gas-phase reaction Al(N(CH3)2)2(iPr-amd) → Al(CH3CH(CH2)NC(CH3)NCH(CH3)CH3)(N(CH3)2) + HN(CH3)2, iPr-amd: N,N'-diisopropylacetamidinate
functional: optB88-vdW//PBE0-D3(BJ)
remark: the same calculation in ωB97M-V missed its lab check on main-group barriers; the saddle lies below the separated products
transition-state enthalpy relative to reactants at 298 K, one step: 202.8 kJ/mol

gas-phase reaction Sn(OEt)4 → Sn(OH)(OEt)3 + C2H4
functional: ωB97M(2)//PBE0-D3(BJ)
remark: not checked against measurements
H$_{TS}$ − H$_{reactants}$ at 298 K, single step: 251.4 kJ/mol

the gas-phase reaction PH2(tBu) + NH3 → PH(tBu)(NH2) + H2
functional: ωB97M-V//PBE0-D3(BJ)
remark: not checked against measurements; the barrier from the reactants' complex may be much higher
Δ‡H (one step, 298 K, from separated reactants): 247.1 kJ/mol
Gibbs free energy of activation at 298 K and 1 bar (one step, relative to separated reactants): 293 kJ/mol
Gibbs free energy of activation at 500 K and 1 bar (one step, relative to separated reactants): 326 kJ/mol
Gibbs free energy of activation at 700 K and 1 bar (one step, relative to separated reactants): 358 kJ/mol

the gas-phase reaction BMe2(NHiPr) → BHMe2 + HN=CMe2
functional: r2SCAN-D4//PBE0-D3(BJ)
remark: not checked against measurements; the saddle lies below the separated products
H$_{TS}$ − H$_{reactants}$ at 298 K, single step: 205.9 kJ/mol

the gas-phase reaction Al(CH3CH(CH2)CH3)2Cp → Al(CH3CH(CH2)CH3)(CH3)Cp + CH3CHCH2
functional: ωB97M-V//PBE0-D3(BJ)
remark: this method missed its lab check on main-group barriers; a bond opens before this saddle, over an unknown barrier
transition-state enthalpy relative to reactants at 298 K, one step: 181.2 kJ/mol

gas-phase reaction TiI4 + H2S → TiI3(SH) + HI
functional: ωB97M-V//PBE0-D3(BJ)
remark: not checked against measurements; the barrier from the reactants' complex may be much higher
Δ‡H (one step, 298 K, from separated reactants): 89.9 kJ/mol
Gibbs free energy of activation at 298 K and 1 bar (one step, relative to separated reactants): 129 kJ/mol
Gibbs free energy of activation at 500 K and 1 bar (one step, relative to separated reactants): 155 kJ/mol
Gibbs free energy of activation at 700 K and 1 bar (one step, relative to separated reactants): 181 kJ/mol

gas-phase reaction SiH3CH3 → CH4 + SiH2
functional: RPBE//PBE0-D3(BJ)
remark: the same calculation in ωB97M-V missed its lab check on main-group barriers
transition-state enthalpy relative to reactants at 298 K, one step: 265.2 kJ/mol

gas-phase protolysis Rh(acac)(cod) + N2H4 → Rh(NH2NH)(cod) + Hacac, Hacac: acetylacetone (enol), acac: acetylacetonate, cod: 1,5-cyclooctadiene
functional: PW6B95-D3(BJ)//ωB97X-D3(BJ)
remark: the same calculation in ωB97M-V missed its lab check on activation energies; the saddle lies below the separated products
enthalpic barrier at 298 K from infinitely separated reactants along the singlet reaction path: 66.0 kJ/mol

the gas-phase reaction Cu(hfac)2 → Cu(hfac)(CF3) + CF3C(O)CHCO, hfac: hexafluoroacetylacetonate
functional: r2SCAN+rVV10//PBE0-D3(BJ)
remark: the same calculation in ωB97M-V missed its lab check on main-group barriers; the saddle lies below the separated products; a bond opens before this saddle, over an unknown barrier
transition-state enthalpy relative to reactants at 298 K, one step: 214.0 kJ/mol

the gas-phase reaction Mg(OEt)2 + NH3 → Mg(NH2)(OEt) + EtOH
functional: ωB97M-V//PBE0-D3(BJ)
remark: not checked against measurements; the saddle lies below the separated products; the reactants first form a complex; the barrier from the reactants' complex may be much higher
Δ‡H (one step, 298 K, from separated reactants): -35.2 kJ/mol
Gibbs free energy of activation at 298 K and 1 bar (one step, relative to separated reactants): 9 kJ/mol
Gibbs free energy of activation at 500 K and 1 bar (one step, relative to separated reactants): 40 kJ/mol
Gibbs free energy of activation at 700 K and 1 bar (one step, relative to separated reactants): 71 kJ/mol

gas-phase reaction P(iBu)3 → PH(iBu)2 + Me2C=CH2
functional: CCSD(T)//PBE0-D3(BJ)
remark: not checked against measurements
H$_{TS}$ − H$_{reactants}$ at 298 K, single step: 308.8 kJ/mol

the gas-phase protolysis RuCl4 + CH3OH → Ru(CH3O)Cl3 + HCl
functional: PBE0-D3(BJ)//ωB97X-D3(BJ)
remark: the same calculation in ωB97M-V missed its lab check on activation energies; the saddle lies below the separated products; a ground state's spin is unsure
enthalpic barrier at 298 K from infinitely separated reactants along the singlet reaction path: 12.6 kJ/mol